First-principles data

Ba6Pd5O15 (R32, No. 155) / SevenNet-0 (machine-learned potential) / lowest q = 0 optical phonon frequency ν_opt (minus sign if imaginary): 52.71 cm^-1
Ag7Al (Fmmm, No. 69) / r2SCAN / heat of formation: -0.02 eV atom⁻¹
B8 barium monoxide, (11-20) in-plane biaxial strain of -1.6% / LDA / 50th-percentile optical transition energy: 7.212 eV / strain energy per atom: 4.452 meV/atom / mean in-plane stress (negative in compression): -2.279 GPa
MnTaMoIr (P42/mmc, No. 131) / PET-OMat-S (machine-learned potential) / V/N: 15.4 Å^3/atom
BaMgAg2P2O8 (P-3, No. 147) / mBJ / calculated electronic band gap: 4.20 eV
Sm4SbSe3 (I4/mmm, No. 139), (001) in-plane biaxial strain of -1% / PET-OMat-S (machine-learned potential) / V/N: 26.8 Å^3/atom
InGaS3 (P61, No. 169) / PET-OMAD-S (machine-learned potential) / V/N: 23.3 Å^3/atom
Sc4SiS4 (Cc, No. 9) / PET-OMat-S (machine-learned potential) / lowest q = 0 optical phonon frequency ν_opt (minus sign if imaginary): 81.81 cm^-1
SnS2 (tin(IV) sulfide) (R-3m, No. 166) / r2SCAN+D3(BJ) / V/N: 23.0 Å^3/atom
TiRuRhTl (F-43m, No. 216) / MS1 / V/N: 15.7 Å^3/atom
Sc4IrAu2Zn (R-3m, No. 166), same cell size and shape as Sc4IrCu2Zn / BEEF-vdW / DOS near EF (about ±0.2 eV): 0.753 states/eV per atom
CuS2F (C2221, No. 20) / r2SCAN (remark: doubtful: it includes the strain energy of another functional's geometry) / heat of formation: -0.72 eV atom⁻¹
IrB (iridium monoboride) (Cmcm, No. 63), (010) in-plane biaxial strain of -1.5% / rev-vdW-DF2 / DOS near EF (about ±0.2 eV): 0.138 states/eV per atom
TaNb5Ir2 (P-4m2) / r2SCAN / DOS near EF (about ±0.2 eV): 0.527 states/eV per atom
CaMg2Ge2 (I4/mmm, No. 139) / r2SCAN / heat of formation: -0.48 eV atom⁻¹
Ti3MoSi4 (Pmmm, No. 47), (001) in-plane biaxial strain of +1.5% / SOGGA / V/N: 14.2 Å^3/atom
Mg4Be3S6Se (R3m, No. 160) / PBEsol / heat of formation: -1.12 eV atom⁻¹
Co3Pt3Cu (Cm, No. 8) / HSE06 (remark: doubtful: it includes the strain energy of another functional's geometry) / heat of formation: -0.27 eV atom⁻¹
TaSSe, atomically thin sheet, uniaxial Δa/a0 = +3%, with a the shortest lattice vector / LDA / lowest q = 0 optical phonon frequency ν_opt (minus sign if imaginary): 154.4 cm^-1
Ta2TiMoSi4 (Pmm2, No. 25), -0.5% strain applied along the [010] axis / r2SCAN / longest Mo bond length in the first coordination shell: 2.577 angstrom / average strain perpendicular to the loading direction: 0.235 %
Zr3Ge4 (Cmcm, No. 63), under biaxial strain of +2% in the (100) plane, other dimensions fixed / PBEsol / DOS near EF (about ±0.4 eV): 0.431 states/eV per atom / strain energy per atom: 12.31 meV/atom / mean in-plane stress (negative in compression): 5.120 GPa
TiSn3S6Se2 (C2) / r2SCAN / directionally averaged hole effective mass (harmonic mean): 0.606 mₑ
Fe6Mn3PdNi2 (P4/mmm, No. 123) / PBEsol (remark: doubtful) / heat of formation: 0.02 eV atom⁻¹
Nb2Re2S7Te (Pm, No. 6) / vdW-DF3-opt1 (remark: doubtful: it includes the strain energy of another functional's geometry) / heat of formation: -0.96 eV atom⁻¹
Mg3MoN3 (Cmcm), -0.8% biaxial strain in the (001) plane / PBEsol+DMFT / calculated electronic band gap: 0.00 eV
Fr2AsOF5 (I4mm, No. 107), -1.6% strain applied along the [110] axis / PBEsol / V/N: 21.2 Å^3/atom
Sc4CSeS2 (Cccm, No. 66) / r2SCAN+D3(BJ)-ATM / V/N: 17.1 Å^3/atom
CuGa2PS2 (I-4m2, No. 119) / TM / V/N: 19.0 Å^3/atom
Hf2SSeTe2 (Pmm2), at 1.5 GPa / BEEF-vdW / calculated electronic band gap: 0.00 eV
LaSH (P-6m2, No. 187) / PBEsol (remark: without LO-TO splitting) / highest-frequency Γ mode without LO–TO splitting: 1133 cm^-1
CsRbNiF5 (Imm2, No. 44) / HSE06 / density: 3.671 g/cm³ / average nearest-neighbor distance ⟨dNN⟩: 2.122 angstrom / lattice constant a: 6.232 angstrom / unit cell dimension b: 6.435 angstrom / lattice constant c: 8.392 angstrom / mean radius of the first coordination shell around the fluorine site: 1.812 angstrom
YNiO2 (P4/mmm, No. 123), same cell size and shape as LaNiO2 / MACE-MPA-0 (machine-learned potential) / elastic constant C44: 26.86 GPa / Poisson's ratio (Hill): 0.139